First-principles data

* Bi4MoO18Si5 in Pm: HSE06 average volume per atom 14 Å³/atom
* Al2CaCu3 in P6/mmm, (11-20) slab: r²SCAN work function 4.0 eV
* FeSb2O6 in P42/mnm: r²SCAN (remark: the magnetic order is undecided) site magnetic moment (max.) 3.54 μB, magnetization 0.47 T, absolute value of the spin polarization at EF 85 %, energy of the lowest non-ferromagnetic order relative to the ferromagnetic state 3 meV per magnetic atom
* spinel Cr2CuSe4, (311) slab: r²SCAN surface energy 0.7 J m-2
* thallium(I) sulfide in P31m: r²SCAN+rVV10 ρ 8.43 g/cc, signed distance to the hull of all other phases (positive above) -84 meV/atom, cohesive energy per atom 3.01 eV/atom [expt.: Tl2S (R-3): cohesive energy 2.52 eV per atom (heats of formation); Tl2S (carlinite, R-3): density 8.39 g/cm³ (single crystal)]
* calcium manganese pyrophosphate in P-1: r²SCAN+U bulk modulus K 70 GPa
* In5P3Te3 in Pmm2: the study of doping limits (r²SCAN, against HSE06's band edges) n-type Fermi-level limit below EC -0.35 eV, p-type pinning energy relative to the VBM -0.39 eV
* Ba4Hf3O10 in I4/mmm: HSE06 calculated smallest direct gap 5.31 eV